- TaNbAsP [Imm2]: DFT-PBE lattice constant a 3.391 Å, lattice constant b 3.415 Å, lattice constant c 11.61 Å, density 9.381 g/cm³, mean distance to the nearest neighbour 2.564 Å, shortest distance from As to its first shell of neighbours 2.615 Å